Computed values

Ir4SbAs3Se4 (R3); SCAN (remark: doubtful: it includes the strain energy of another functional's geometry); mixing energy relative to IrSbSe and IrAsSe in the P213 structure: 24.67 meV/atom
Ir2SbAsSe2 (P21); WC (remark: doubtful: it includes the strain energy of another functional's geometry); mixing energy relative to IrSbSe and IrAsSe in the P213 structure: 30.70 meV/atom